{"formula": "CGe2Sn3", "sg": "I-4m2", "case": "+2% uniaxial strain along [001], other dimensions held", "xc": "HSE06 hybrid DFT", "remark": "without LO-TO splitting", "top zone-centre optical mode [1/cm]": 462}